DFT results

- gas-phase dissociative electron attachment e⁻ + MoMeCl5 → MoCl5 + CH3⁻: B2GP-PLYP-D3(BJ)//ωB97X-D3(BJ) (remark: not checked against measurements) thermochemical onset at 0 K 0.66 eV
- dissociative electron attachment to gas-phase SiCl2Br yielding Cl⁻ and SiClBr: B2GP-PLYP-D3(BJ)//ωB97X-D3(BJ) (remark: not checked against measurements) thermochemical onset at 0 K -0.66 eV
- the gas-phase dissociative ionization e⁻ + SeH(NCO) → SeH + NCO⁺ + 2 e⁻: r²SCAN-D4//ωB97X-D3(BJ) (remark: not checked against measurements) thermochemical onset at 0 K 14.14 eV
- gas-phase reaction e + C2F → CF + C⁺ + 2e, parent molecule: fluoroethynyl radical: CCSD(T)//ωB97X-D3(BJ) (remark: not checked against measurements) thermochemical onset at 0 K 16.31 eV